First-principles data

compound, symmetry, functional, result, experimental value
In4AsP3, P-43m, DFT-PBE, density 4.787 g/cm³; mean distance to the nearest neighbour 2.597 Å; lattice constant a 6.014 Å; mean distance from P to its 4 nearest neighbours 2.590 Å; mean distance from As to its 4 nearest neighbours 2.647 Å, -
B₂SbAs, "P4̄m2, No. 115", DFT-PBE, density 5.616 g/cm³; mean distance to the nearest neighbour 2.160 Å; mean distance from As to its 4 nearest neighbours 2.131 Å; mean distance from Sb to its 4 nearest neighbours 2.250 Å, -
TlIn₂SbS₄, "I4̄2m, No. 121", DFT-PBE, density 4.769 g/cm³; mean distance to the nearest neighbour 2.682 Å; lattice constant a 7.788 Å; lattice constant c 7.852 Å; mean distance from Tl to its 4 nearest neighbours 3.220 Å; mean distance from In to its 4 nearest neighbours 3.176 Å, -
GeCSi₆, "Pm, No. 6", DFT-PBEsol, density 3.016 g/cm³; mean distance to the nearest neighbour 2.157 Å; lattice constant a 6.370 Å; lattice constant b 3.650 Å; lattice constant c 12.17 Å; β of the conventional cell 99.75 °, -
Ti₃NbC₄, "Pm3̄m, No. 221", DFT-PBEsol, density 5.786 g/cm³; mean distance to the nearest neighbour 2.169 Å; lattice constant a 4.338 Å; mean distance from Ti to its 6 nearest neighbours 2.169 Å; mean distance from Nb to its 6 nearest neighbours 2.169 Å, -
VTaO4, Pmn21, DFT (LDA), density 7.784 g/cm³; lattice constant a 2.959 Å; lattice constant c 4.614 Å, -
Nb₂O₅, "Pbam, No. 55", DFT-PBE, density 3.563 g/cm³; mean distance to the nearest neighbour 1.856 Å; lattice constant a 5.704 Å; lattice constant b 12.14 Å; lattice constant c 3.579 Å; mean distance from Nb to its 5 nearest neighbours 1.940 Å, Nb2O5 (phase not stated): density 4.55 g/cm³
InGaAsSb, "Pmm2, No. 25", DFT-PBE, density 5.309 g/cm³; mean distance to the nearest neighbour 2.625 Å; mean distance from In to its 4 nearest neighbours 2.754 Å; mean distance from Ga to its 4 nearest neighbours 2.623 Å, -